Calculated properties

Within r²SCAN, a complex of C on a lattice site and N on a lattice site (C$_{Si}$–N$_{Si}$) in diamond cubic elemental silicon (charge -1, C3v symmetry) is found to have a mean C–Si distance over 3 neighbors of the defect C atom in a 64-site cell with one k-point of 1.875 Å, a mean N–Si distance over 3 neighbors of the defect N atom in a 64-site cell with one k-point of 1.841 Å and a total spin magnetic moment of 0 μ_B.

the gas-phase dissociative ionization e⁻ + Et2S2 → CH3CH2SSCH2CH2⁺ (rearranged) + H + 2 e⁻ (parent molecule: diethyl disulfide) was studied in ωB97M-V//ωB97X-D3(BJ) (remark: not checked against measurements), where its 0 K thermochemical limit for the reaction equals 10.46 eV.

Within HSE06 on r2SCAN geometries, the twin-like I3 (T2) stacking fault on (0001) planes in boron nitride in P6$_3$mc is found to have an electron potential-energy step across the fault, towards the cation face of -0.089 eV.

An O atom (bonded to 4 In; 3.12 Å from the defect) at an O vacancy holding two H (charge +2; as one H on metal and a hydroxyl; the missing O was bonded to 1 In and 3 Zn; nearest metals In at 2.0 Å, Zn at 2.1 Å, Zn at 2.3 Å, Zn at 2.8 Å and Zn at 3.1 Å) in a-InGaZnO (In:Ga:Zn = 3:1:1) was studied in r²SCAN (remark: such values missed their lab check; a learned potential made the glass), where its oxygen-17 quadrupolar coupling C_Q equals -2.55 MHz and its quadrupolar asymmetry equals 0.89.

Within r2SCAN+rVV10, a 2-atom cobalt nucleus on the clean TiC(100) surface (lowest form found, unreacted with the surface) (remark: this method missed its lab check) is found to have an average adatom–adatom binding energy per atom of the cluster, isolated-adatom reference (positive = attractive) of 0.44 eV, an energy cost of splitting off one atom as an isolated adatom of 0.88 eV and a cohesive energy per atom of the adsorbed cluster, including its bonding to the surface, vs. free atoms (positive = bound) of 3.40 eV.

Within PBE0-D3(BJ)//ωB97X-D3(BJ), the gas-phase dissociative electron attachment e⁻ + Ta(allyl)Cl4 → TaCl4 + allyl⁻ (remark: not checked against measurements) is found to have a 0 K thermochemical limit for the reaction of 1.44 eV.

Within r2SCAN ΔSCF on r2SCAN+rVV10 geometries, an N atom (in a molecule with no bond to the surface; bonded to 2 C and Si; one of 2 alike) of intact adsorbed SiH2(NEt2)2 on amorphous SiO$_2$ surface at a coverage of 4.1 Si-CH$_3$ groups per nm² (coverage 0.69 per nm²) (remark: not checked against measurements; one small patch, and a learned potential made the glass) is found to have a core-level N 1s binding-energy shift (relative to N bonded to 2 C and Si in gaseous SiH2(NEt2)2) of -0.93 eV, an initial-state part of the N 1s shift (relative to N bonded to 2 C and Si in gaseous SiH2(NEt2)2) of -0.26 eV and a final-state (screening) part of the N 1s shift (relative to N bonded to 2 C and Si in gaseous SiH2(NEt2)2) of -0.67 eV.

the first transition state in the aqueous cleavage of the Ga-As bond of Ga(OH)2(H2O)-AsH2 (a cluster model of GaAs) by water (2 further explicit waters, in pure water, hydrolysis; at this point: H transfer) was studied in B3LYP-D4/C-PCM, where its internuclear distance of the scissile Ga–As bond to the leaving group equals 2.445 Å and its abs(ν$_{imag}$) equals 1095 cm^-1.

(111) cleavage through a layer of substitutional Sb on Cu sites in copper in Fm-3m (4.52 Sb per nm² or 1 per 4 primitive cells of the plane, neutral cell, cut between atomic planes 2.06 Å apart) was studied in r²SCAN, where its rigid separation energy in the large-separation limit equals 2.021 J/m^2.

a freestanding (111)-oriented monoclinic HfO$_2$ (P21/c) thin film with a thickness of 8 cation layers (with 4 × (O replaced by 2 F) on each face per 49 Å² cell) was studied in LDA on r2SCAN+rVV10 geometries (remark: not checked against measurements), where its surface energy (mean of both faces, relative to the crystal and free HF and H2O at 0 K) equals -0.8 J/m^2, its energy with respect to the bulk monoclinic (P21/c) phase and isolated HF and H$_2$O molecules at 0 K equals -149.2 meV per cation, its ΔE per O → 2 F exchange vs. the bare slab (HF in, H$_2$O out, negative if favorable) equals -1.844 eV and its absolute vacuum-level difference between the two surfaces equals 0.00 eV.

Ag in place of one Si atom in the top plane of the Si-terminated C54-TiSi2(111) surface (axes a < b < c, Ag relaxes off the site) was studied in rev-vdW-DF2 (remark: the clean surface is partly reconstructed), where its signed vertical distance of Ag above the clean slab's top atoms equals 0.55 Å, its Ag offset from the lattice site equals 1.09 Å, its shortest Ag–Ti distance equals 2.78 Å, its shortest Ag–Si distance equals 2.93 Å, its AIM atomic charge q_Ag equals -0.28 e and its greatest distance moved by a host atom equals 0.22 Å.

Within r²SCAN, the intrinsic I$_2$ fault on the (0001) plane in aluminium nitride in P6$_3$mc (under 2% tensile biaxial strain in the plane) is found to have an excess volume per unit fault area, ΔV/A of 0.109 Å and an electron potential-energy step across the fault, towards the cation face of -0.724 eV.

gaseous AgI (name: silver monoiodide) was studied in ωB97X-D3(BJ), where its Hirshfeld charge of the silver atom equals 0.36 e and its Hirshfeld charge of the iodine atom equals -0.36 e.

Within rev-vdW-DF2, SiCH₃* dissociation to CH₃* + Si* at the (111) surface of iridium (remark: not checked against measurements) is found to have a Δ$_r$E for separately adsorbed species of 0.75 eV.

an As dangling bond (backed by one As, one Ga and one In) with added OH near the interface of Al2O3 on As-terminated In0.5Ga0.5As(001) (0.9 Å into the In0.5Ga0.5As from interface 1, the upper As-terminated (001) face of In0.5Ga0.5As against Al2O3) was studied in r²SCAN (remark: one site in one model; the site was built around H, so may be tight; a lower structure may be missing; the passivant doesn't stay bonded at the defect; the defect moves or rebonds away from this site; not checked against measurements), where its binding energy (positive if bound) relative to a free OH radical, charge -1 before and after equals 3.94 eV, its binding energy (positive if bound) relative to a free OH radical (Fermi level at the VBM of In0.5Ga0.5As) equals 3.94 eV, its binding energy (positive if bound) relative to a free OH radical (Fermi level at mid-gap of In0.5Ga0.5As) equals 3.94 eV and its binding energy (positive if bound) relative to a free OH radical (Fermi level at the CBM of In0.5Ga0.5As) equals 3.94 eV.

Within HSE, a Be-on-C substitution (Be$_{C}$) in 4H-carborundum (on the quasi-cubic site of C, net spin 3 μB at charge +1 and 2 μB at charge 0) (remark: one charge is never the lowest (negative U); the same atoms are lower as another defect; the spin is unsure; such values missed their lab check) is found to have a lattice relaxation energy in charge state +1, starting from the relaxed structure of charge state 0 of 0.45 eV, a Huang–Rhys factor in charge state +1, starting from the geometry of charge state 0 of 8.0, an effective vibrational energy ħΩ of the charge +1 state along the +1/0 configuration coordinate of 50 meV, a lattice relaxation energy in charge state 0, starting from the relaxed structure of charge state +1 of 0.46 eV, a Huang–Rhys factor in charge state 0, starting from the geometry of charge state +1 of 8.0 and an effective vibrational energy ħΩ of the charge 0 state along the +1/0 configuration coordinate of 52 meV.

An O atom (bonded to 2 Ga and 1 Zn; 3.49 Å from the defect) at an O vacancy (charge +2; the missing O was bonded to 1 In, 1 Ga and 1 Zn; nearest metals In at 2.6 Å, Zn at 2.9 Å and Zn at 3.4 Å) in low-density a-InGaZnO$_4$ (ρ = 5.24 g/cm³) was studied in LAK on r2SCAN geometries (remark: such values missed their lab check; a learned potential made the glass; includes a lasting rearrangement of the glass), where its oxygen-17 quadrupolar coupling C_Q equals 5.48 MHz.

the aqueous species SbOF$_2$(OH)$_3$²⁻ (octahedral, singlet) was studied in ωB97M-V/SMD//B3LYP-D4 with 12 explicit outer waters, where its net IAO charge on the outer-sphere waters equals -0.52 e.

Within HSE, interstitial hydrogen near the interface between amorphous HfO$_2$ and the underlying amorphous InGaZnO$_4$ (1.8 Å into the amorphous HfO2 from interface 1, bonded to 1 O at charge +1, bonded to 1 In + 1 Zn at charge -1) (remark: one site in one model; one charge is only metastable; its depth differs with its charge; this method missed its lab check) is found to have an E(+1/-1) − E$_V$, with E$_V$ of amorphous InGaZnO$_4$ of 3.92 eV, a trap depth below the conduction band of amorphous InGaZnO$_4$, +1/-1 transition of -1.30 eV, an E(+1/-1) − E$_V$, with E$_V$ of amorphous HfO$_2$ of 3.61 eV and a trap depth below the conduction band of amorphous HfO$_2$, +1/-1 transition of 1.94 eV.

a free pair of neutral aluminum and thallium atoms (lowest electronic state found, classical scattering by the repulsive part of the potential, by centre-of-mass energy) was studied in scalar-relativistic PBE0 (remark: not checked against measurements), where its σ$_m$ at 100 eV equals 4.14 Å², its σ$_m$ at 300 eV equals 2.55 Å², its σ$_m$ at 1000 eV equals 1.32 Å² and its σ$_m$ at 3000 eV equals 0.659 Å².

bcc W(110) roughened by a two-layer-high mound of about one monolayer of its own atoms (114 Å² surface cell) was studied in LAK + Boltzmann transport (remark: the same calculation in r2SCAN missed its lab check), where its diffuse scattering fraction 1 - p (0 for specular scattering) equals 0.654, its ⟨Δρ·d⟩ per surface, average over current directions, thick film equals 10.67 μΩ cm nm, its excess resistivity × film thickness per surface, thick-film limit, for current flow along [001] equals 14.40 μΩ cm nm and its excess resistivity × film thickness per surface, thick-film limit, for current flow along [1-10] equals 6.92 μΩ cm nm.

Within RPBE//rev-vdW-DF2, the reaction dmbd* + O* → CH3C(CH)C(CH2)CH3* + OH* on Ru(10-15) (dmbd: 2,3-dimethylbutadiene) is found to have a transition-state energy relative to the separately adsorbed reactants of 2.14 eV.

Within optB88-vdW//rev-vdW-DF2, HCOOH* → COOH* + H* on Mo(110) already carrying 10.7 × 10¹⁴ F adatoms/cm² (1.12 nm² cell) (remark: the same calculation in rev-vdW-DF2 missed its lab check on clean surfaces' barriers; the layer has a lower arrangement that the search missed; the barrier may be too high, as the path starts above the reactants' lowest state; the layer rearranges into a higher form than its reference, and a lower one may exist; any barrier to entering the layer is left out) is found to have an apparent activation barrier, referenced to the gas-phase reactant of -0.89 eV.

An O atom (bonded to 3 In; 3.15 Å from the defect) at an O vacancy holding two H (charge 0; as two H on metals; the missing O was bonded to 4 In; nearest metals In at 1.8 Å, In at 2.4 Å, In at 2.5 Å, In at 3.1 Å and In at 3.7 Å) in a-In$_2$O$_3$ was studied in LAK on r2SCAN geometries (remark: such values missed their lab check; a learned potential made the glass), where its oxygen-17 quadrupolar coupling C_Q equals 3.97 MHz.

Within DD-RSH-CAM, interstitial W in 2H-MoS2 in P63/mmc (remark: a lower state may be missing; a charge may not be stable; this method missed its lab check on levels) is found to have a ZPL for capture of a valence-band hole (initial charge state +1) of 0.75 eV, a relaxation energy for hole capture in charge state +1 of 0.05 eV, an emission peak energy for radiative hole capture in charge state +1 of 0.70 eV and an emission linewidth at room temperature for hole capture by the +1 charge state of 0.12 eV.

hydrolysis of Si(NH$_2$)$_3$–N(CH$_3$)SiH$_3$ (a cluster mimicking SiCN) at the Si–N bond promoted by H$_3$PO$_4$(aq) (3 further explicit waters, etchant at 1 mol/L, associative path) was studied in ωB97M-V/C-PCM//B3LYP-D4 (remark: this method missed its lab check), where its Gibbs free energy of the reactant complex relative to the separated reactants at 25 °C equals -11.7 kJ/mol, its free energy of intermediate 1 (adduct) at 25 °C with respect to the separated reactants equals -21.5 kJ/mol, its free energy at 25 °C of the second activated complex (2 hydrogen transfers) relative to the sum of the individual reactant free energies equals -1.2 kJ/mol, its G$_{rel}$ of intermediate 2 (adduct, 25 °C, reference: reactants at infinite separation) equals -53.6 kJ/mol, its TS3 Gibbs energy vs. free reactants (2 H transfers, 25 °C) equals 0.1 kJ/mol and its free energy of adduct intermediate IM3 with respect to the isolated reactants at 25 °C equals -6.7 kJ/mol.

Within HSE06 ΔSCF on r2SCAN+rVV10 geometries, an N atom (in C2H7AlN; bonded to 2 H and Al; accepting 3 H bonds from N) of the adsorbed product of the step N-AlEt2* + NH3 → N-AlEt(NH2)* + C2H6 (earlier: AlEt3 monomer binds at N-H and loses Et as C2H6) on NH$_2$/NH-terminated β-Si$_3$N$_4$(0001) with 6.0 NH$_2$ nm⁻² and 6.0 NH nm⁻² (coverage 0.67 per nm²) (remark: not checked against measurements; the product may have lower forms) is found to have a N 1s XPS peak shift in binding energy, referenced to N with 3 bonded H neighbours in NH$_3$ vapour of -3.82 eV.

Within r2SCAN+rVV10, an adsorbed aluminum cluster of 6 atoms on the clean W-terminated WC(0001) surface (lowest flat-lying form) is found to have a minimum Al–Al distance within the cluster of 2.62 Å, a distance to the nearest surface W atom of 2.65 Å, a Σq_Bader over the cluster atoms of 2.47 e, a Σm_Hirshfeld over the cluster atoms (spin only) of 0.0 μ_B and a binding energy of the cluster to the surface, relative to the free cluster in the same frozen geometry (positive if bound) of 16.33 eV.

A C atom (bonded to 3 H and Si; C-Si 1.89 Å) of intact adsorbed SiMe3(NHSiMe3) on bare Rh(111) surface (coverage 1.01 per nm²) was studied in RPBE ΔSCF on r2SCAN+rVV10 geometries (remark: its lab check passed, but had no case like this; at best metastable, as a reacted form is lower), where its C 1s core-electron binding energy (CEBE) from E$_F$ on a scale anchored to one measured line equals 283.33 eV.

Within r2SCAN + a Boltzmann size-effect model, CaC2-type yttrium dicarbide ((001) top surface, current in that plane and perpendicular to [100], single crystal with fully diffuse surfaces) (remark: not checked against measurements; its bulk resistivity comes from a calculation that missed its lab check) is found to have a ρ(295 K) of a square wire, w = h = 5 nm of 48.9 μΩ·cm, a ρ(295 K) of a square wire, w = h = 10 nm of 32.5 μΩ·cm and a ρ(295 K) of a square wire, w = h = 20 nm of 24.5 μΩ·cm.

GaAs:Be (F-43m, [Be] = 1.4×10²¹ cm⁻³, 6.25% of the Ga sublattice) (periodic array of neutral dopants, at the undoped r2SCAN lattice, no spin-orbit coupling) was studied in TASK on r2SCAN geometries (remark: not checked against measurements), where its Fermi level penetration into the valence band (rigid bands of the pure host, same hole density) equals 0.364 eV and its rigid-band density of states at the Fermi level of the undoped host at the same hole concentration equals 6.1e+21 per eV per cm³.

gaseous TaFCl2 (name: dichlorofluorotantalum) was studied in ωB97M-V//ωB97X-D3(BJ) (remark: not checked against measurements), where its vertical detachment energy of the anion equals 1.45 eV.